Within r2SCAN + SOC, As₂FeRuTa₂ (space group #6) is found to have a valence-band spin splitting of 4 meV, a spin-splitting parameter α of the valence band of 0.12 eV Å and a conduction band spin-splitting energy of 0.00 meV.
Within r2SCAN + SOC, γ′-gallium selenide is found to have a valence-band spin splitting of 0.00 meV, a spin-splitting parameter α of the valence band of 0.00 eV Å, a conduction band spin-splitting energy of 0.00 meV and a linear spin-splitting coefficient of the conduction band of 0.00 eV Å.